Calculated properties

rev-vdW-DF2 run on BiTeI [P-3m1] finished: ρ_calc = 6.70 g/cm³, energy above the lowest-energy combination of other phases = -30 meV per atom [lab value: BiTeI (P3m1): density 6.91 g/cm³]
r2SCAN run on Li8BaZn [No. 166] finished: ρ_calc = 1.76 g/cm³, cohesive energy (E_coh) = 1.60 eV atom⁻¹, electronic DOS g(EF) = 0.575 per eV per atom
r2SCAN+D4 run on HAsO2 [P21/c] finished: ρ_calc = 3.66 g/cm³, energy above the lowest-energy combination of other phases = 32 meV per atom
r2SCAN run on NaAsF6 (sodium hexafluoroarsenate) [No. 8] finished: ρ_calc = 2.81 g/cm³
r2SCAN run on TaTe4 [P4/mcc] finished: ρ_calc = 7.58 g/cm³, energy above the lowest-energy combination of other phases = 18 meV per atom, cohesive energy (E_coh) = 3.68 eV atom⁻¹, electronic DOS g(EF) = 0.27 per eV per atom
r2SCAN+rVV10 run on WO2Cl2·H2O [No. 31] finished: ρ_calc = 4.24 g/cm³, energy above the lowest-energy combination of other phases = 8 meV per atom, cohesive energy (E_coh) = 4.56 eV atom⁻¹
r2SCAN+rVV10 run on NaGeClF2 [P21/m] finished: ρ_calc = 3.06 g/cm³, energy above the lowest-energy combination of other phases = 80 meV per atom, cohesive energy (E_coh) = 3.83 eV atom⁻¹
r2SCAN+rVV10 run on RaCuP [No. 194] finished: ρ_calc = 7.26 g/cm³, cohesive energy (E_coh) = 3.87 eV atom⁻¹, electronic DOS g(EF) = 0.12 per eV per atom
r2SCAN run on Cs2KScF6 [No. 225] finished: ρ_calc = 3.99 g/cm³, energy above the lowest-energy combination of other phases = -42 meV per atom, cohesive energy (E_coh) = 4.75 eV atom⁻¹
r2SCAN run on KTh2V3O12 [Fddd] finished: ρ_calc = 5.22 g/cm³, energy above the lowest-energy combination of other phases = -32 meV per atom, cohesive energy (E_coh) = 6.50 eV atom⁻¹
r2SCAN+rVV10 run on La3Sn2Ge3 [Cmcm] finished: ρ_calc = 6.70 g/cm³, energy above the lowest-energy combination of other phases = 49 meV per atom, cohesive energy (E_coh) = 4.79 eV atom⁻¹, electronic DOS g(EF) = 0.42 per eV per atom
r2SCAN run on CaCdH [No. 63] finished: ρ_calc = 4.14 g/cm³, cohesive energy (E_coh) = 2.24 eV atom⁻¹, electronic DOS g(EF) = 0.346 per eV per atom
r2SCAN run on Zr2NbC3 [No. 164] finished: ρ_calc = 6.95 g/cm³, energy above the lowest-energy combination of other phases = 4 meV per atom, cohesive energy (E_coh) = 7.67 eV atom⁻¹, electronic DOS g(EF) = 0.26 per eV per atom
r2SCAN run on Li4Be2P2S [No. 139] finished: ρ_calc = 1.85 g/cm³, energy above the lowest-energy combination of other phases = 37 meV per atom, cohesive energy (E_coh) = 3.54 eV atom⁻¹
r2SCAN+rVV10 run on RbCaBr3 [Pm-3m] finished: ρ_calc = 3.40 g/cm³, energy above the lowest-energy combination of other phases = 40 meV per atom, cohesive energy (E_coh) = 3.68 eV atom⁻¹
r2SCAN run on LaCo2B2C [No. 139], no spin finished: ρ_calc = 7.01 g/cm³, cohesive energy (E_coh) = 5.84 eV atom⁻¹, electronic DOS g(EF) = 0.71 per eV per atom